Calculated properties

- sulvanite-type TaCu3Se4, under uniaxial strain of +2.4% in the [111] direction: PET-OMat-S (machine-learned potential) V/N 23.6 Å³/atom
- zinc-blende GeC in F-43m: DFT-PBEsol V/N 11.9 Å³/atom
- ZrHf3O8 in No. 25, under uniaxial strain of +1% in the [001] direction: DFT (LDA) V/N 10.7 Å³/atom
- NbAg in P4/nmm: MACE-MPA-0 (machine-learned potential) V/N 18.2 Å³/atom
- WTaSSe3 in No. 6: r²SCAN+D3(BJ) V/N 20.7 Å³/atom
- TaNbP2 in Imm2, +2% biaxial strain in the (100) plane: DFT-PBE V/N 16.3 Å³/atom
- 4H-SnS2 in P63mc: PBE+D3(BJ) V/N 22.6 Å³/atom
- TaMoSe2Te2 in No. 156: r²SCAN+D3(BJ) V/N 23.7 Å³/atom